Crystal, Symmetry, Case, Functional, Result
Sr3Co(CN)3, "P63/m, no. 176", -, HSE06, optical dielectric constant 5.43; refr. index 2.33; optical birefringence 0.203; R (below Eg) 0.160; electronic polarizability αe 25.0 Å³ per formula unit
CaMg2Se3, "Immm, no. 71", temperature: 300 K, r²SCAN, "lattice thermal conductivity along the a axis within a single 100 nm grain 2.5 W/m-K; phonon thermal conductivity in the b direction inside one 100 nm grain 2.3 W/m-K; single-grain lattice thermal conductivity κl (c axis, 100 nm grain) 1.9 W/m-K"